Computed values

Q: What does HSE06-D3(BJ)//r2SCAN+rVV10 with a CCSD(T) cluster correction give for the reaction O-MoCl4* + GeH4 → O-MoHCl3* + GeH3Cl (ligand swap with a co-reactant; following O-H* + MoCl5 → O-MoCl4* + HCl; the grafted Mo is bonded to one O of the surface) on α-cristobalite SiO2(101) with 4.9 single silanols per nm² (1.63 nm² cell) (remark: not checked against measurements)?
A: The E_ads before reaction (negative = bound) is -0.18 eV, the reaction energy after desorption of the gaseous product, relative to the separated reactants is 0.20 eV, the ΔE_rxn from the separated reactants to the adsorbed products, prior to desorption is -0.41 eV and the E_des (product) is 0.61 eV.

Q: What does r2SCAN-D4//ωB97X-D3(BJ) give for the gas-phase dissociation SiEtCl3 → SiEtCl2 + Cl (remark: not checked against measurements)?
A: The bond dissociation energy at 0 K is 4.68 eV.